{"formula": "Rh3CaGe7", "sg": "#167", "xc": "r²SCAN, for the best-conducting or the mean polarisation", "remark": "above a zero of ε1 at 0.60 eV that is too damped to count", "lowest plasmon resonance energy (max-conductivity or avg. polarization) [eV]": 17.74}
{"formula": "Ti2FeSi2", "sg": "C2/m", "case": "wavelength: 633, thickness: 10", "xc": "r²SCAN, for the best-conducting or the mean polarisation", "remark": "above a zero of ε1 at 0.35 eV that is too damped to count", "lowest plasmon resonance energy (max-conductivity or avg. polarization) [eV]": 19.21}
{"formula": "Ir4Mg7La3", "sg": "#12", "xc": "r²SCAN, for the best-conducting or the mean polarisation", "remark": "above a zero of ε1 at 1.58 eV that is too damped to count", "lowest plasmon resonance energy (max-conductivity or avg. polarization) [eV]": 12.86}
{"formula": "Hf4TaN4", "sg": "I4/m", "xc": "r²SCAN+rVV10, for the best-conducting or the mean polarisation", "remark": "above a zero of ε1 at 0.56 eV that is too damped to count", "lowest plasmon resonance energy (max-conductivity or avg. polarization) [eV]": 19.63}
{"formula": "Ga2MnCr3", "sg": "#99", "xc": "r²SCAN, for the best-conducting or the mean polarisation", "remark": "above a zero of ε1 at 0.78 eV that is too damped to count", "lowest plasmon resonance energy (max-conductivity or avg. polarization) [eV]": 15.91}
{"formula": "KPd2Pb2", "sg": "C2/m", "xc": "r²SCAN, for the best-conducting or the mean polarisation", "lowest plasmon resonance energy (max-conductivity or avg. polarization) [eV]": 9.06}
{"formula": "Zr6C5", "sg": "#12", "xc": "r²SCAN, for the best-conducting or the mean polarisation", "remark": "above a zero of ε1 at 0.92 eV that is too damped to count", "lowest plasmon resonance energy (max-conductivity or avg. polarization) [eV]": 19.64}
{"formula": "Nb2S", "sg": "#12", "xc": "r²SCAN, for the best-conducting or the mean polarisation", "remark": "above a zero of ε1 at 1.04 eV that is too damped to count", "lowest plasmon resonance energy (max-conductivity or avg. polarization) [eV]": 22.18}
{"formula": "Sc3Ge4", "sg": "#63", "case": "wavelength: 633, thickness: 10", "xc": "PBEsol, for the best-conducting or the mean polarisation", "remark": "above a zero of ε1 at 0.65 eV that is too damped to count", "lowest plasmon resonance energy (max-conductivity or avg. polarization) [eV]": 15.97}
{"formula": "Pr3SbTe2", "sg": "C2/m", "xc": "r²SCAN+rVV10, for the best-conducting or the mean polarisation", "lowest plasmon resonance energy (max-conductivity or avg. polarization) [eV]": 1.56}
{"formula": "LiMg3Hg", "sg": "Cmcm", "xc": "r²SCAN, for the best-conducting or the mean polarisation", "lowest plasmon resonance energy (max-conductivity or avg. polarization) [eV]": 9.97}
{"formula": "Co3Tb2Ge5", "sg": "#72", "case": "wavelength: 633, thickness: 10", "xc": "PBEsol, for the best-conducting or the mean polarisation", "remark": "above a zero of ε1 at 1.20 eV that is too damped to count", "lowest plasmon resonance energy (max-conductivity or avg. polarization) [eV]": 17.65}
{"formula": "Er6MnTe2", "sg": "P-62m", "xc": "r²SCAN, for the best-conducting or the mean polarisation", "remark": "above a zero of ε1 at 0.75 eV that is too damped to count", "lowest plasmon resonance energy (max-conductivity or avg. polarization) [eV]": 14.56}
{"formula": "Co3Fe2Mn", "sg": "#123", "xc": "r²SCAN, for the best-conducting or the mean polarisation", "remark": "above a zero of ε1 at 0.99 eV that is too damped to count", "lowest plasmon resonance energy (max-conductivity or avg. polarization) [eV]": 9.00}
{"formula": "Hf4Zn2O", "sg": "C2/m", "xc": "r²SCAN, for the best-conducting or the mean polarisation", "remark": "above a zero of ε1 at 1.37 eV that is too damped to count", "lowest plasmon resonance energy (max-conductivity or avg. polarization) [eV]": 16.65}
{"formula": "Sc4SiTe3", "sg": "P2/c", "xc": "r²SCAN+rVV10, for the best-conducting or the mean polarisation", "remark": "above a zero of ε1 at 1.15 eV that is too damped to count", "lowest plasmon resonance energy (max-conductivity or avg. polarization) [eV]": 16.83}